DFT results

Within r2SCAN0, trigonal ordered Al₀.₅Ga₀.₅N (P3m1) (P3m1 order with 50% unlike pairs) (remark: doubtful: it includes the strain energy of another functional's geometry) is found to have an energy relative to the P3m1 ordering with 25% unlike pairs of 0.579 meV/atom.